Simulation summary

| formula | system | theory | ε(+1/+2) − Ev [eV] | Ec − ε(+1/+2) [eV] |
|---|---|---|---|---|
| ferroelectric orthorhombic hafnium dioxide | C_{O}, O site with 4 Hf ligands, mean bond length 2.18 Å, net spin moment 0 μB when the charge is +2 and 1 μB when it is +1, metastable geometry at charge +2 | HSE06 | 2.66 | 3.43 |